TASK predicts that an As dangling bond (backed by two Ga and one In) with added OH near the interface of Al2O3 on In0.5Ga0.5As(110) (distance into In₀.₅Ga₀.₅As from interface 1: 0.6 Å (upper (110) face of In₀.₅Ga₀.₅As, Al₂O₃ overlayer)) (remark: one site in one model; one charge is only metastable; a lower structure may be missing; the passivant also bonds to other atoms; the passivant doesn't stay bonded at the defect; the defect moves or rebonds away from this site; a nearby site is lower; a lower state of another sort isn't counted; its depth differs with its charge; the same calculation in HSE06 missed its lab check) has a transition level above valence band of In0.5Ga0.5As (0/-1) of -0.57 eV.